DFT results

r²SCAN+rVV10 predicts that C₇H₄Ag₂O₆S (space group P1̄) has a Pugh's ratio B/G of 3.69, a longitudinal speed of sound of 3.86 km/s, a transverse speed of sound of 1.72 km/s, a mean sound speed of 1.95 km/s, a T_Debye of 261 K and a minimum lattice thermal conductivity of 0.83 W/mK.
r²SCAN with spin–orbit coupling predicts that the mercury technetium oxide HgTc₂O₈ (space group P3̄m1) has a r²SCAN energy gap with spin-orbit interaction of 3.28 eV.
DFT (r2SCAN) predicts that SnY₄SeS₂ (space group P2/m) has a reflectance at a wavelength of 450 nm of 35 %, a reflectance at a wavelength of 550 nm of 34 %, a reflectance at a wavelength of 633 nm of 35 % and a reflectance at a wavelength of 650 nm of 35 %.
r²SCAN+rVV10 shifted to the HSE06 gap gives BaAgAs (space group P-6m2) a static refractive index n(0) of 3.41, an electronic part of the relative permittivity (εel) of 11.6, an optical constant n at 589 nm of 4.19, an optical anisotropy Δn in the long-wavelength limit of 0.727, a 589 nm birefringence of 0.817 and a direct absorption edge (α = 1 μm⁻¹) of 0.71 eV.
DFT (r2SCAN) gives intermetallic FeCo₈Ir₂ (space group C2/m) an abs(m_spin) on Fe (SOC) of 3.02 Bohr magnetons, an abs(m_spin) on Co (SOC) of 1.99 Bohr magnetons, an abs(m_spin) on Ir (SOC) of 0.68 Bohr magnetons and a total spin moment (SOC included) of 19.32 μB per formula unit.
DFT (r2SCAN) gives the dysprosium platinum silicide DyPt₂Si (space group Pnma) a resistivity–mean free path product along the worst axis of 36.2 ×10⁻¹⁶ Ω m².
DFT (r2SCAN) gives CaAu5Al2 (space group Immm) an absorptive part of the interband relative permittivity at 0.5 eV of 75, an absorptive part of the interband relative permittivity at 0.75 eV of 61, an absorptive part of the interband relative permittivity at 1 eV of 49, an absorptive part of the interband relative permittivity at 1.25 eV of 36, an absorptive part of the interband relative permittivity at 1.5 eV of 25 and an absorptive part of the interband relative permittivity at 2 eV of 16.
r²SCAN+rVV10 predicts that La6BiAs2Te3 (space group C2/m) has a Te 5s-band center vs. EF (occupied states) of -11.97 eV, a 5p orbital population per Te atom (occupied states) of 4.4 and a Te 5p-band center vs. EF (occupied states) of -3.71 eV.
DFT (r2SCAN) predicts that TiSnF6 (space group C2/c) has a ΔHf of -3.2 eV per atom.
DFT (r2SCAN) gives intermetallic Ca₃MgZn (space group Pm3̄m) an avg. Bader vol. (Ca) of 19.0 Å^3, an avg. Bader vol. (Mg) of 47.5 Å^3 and an avg. Bader vol. (Zn) of 48.8 Å^3.
DFT (r2SCAN) gives intermetallic YMg₃Al₈ (space group P3m1) a 4d-projected local density of states at the Fermi level per eV per yttrium atom of 0.60 and a 3p-projected local density of states at the Fermi level per eV per aluminum atom of 0.22.
r²SCAN+rVV10 gives BaRh2F12 (space group P-1) an antiferromagnetic transition temperature of 18 K, a molecular-field ordering temperature of 33 K, a Weiss constant θ of 30 K, a magnon band width of 18 meV, a largest spin-wave velocity of 0.89 km/s and a lowest magnon velocity of 0.34 km/s.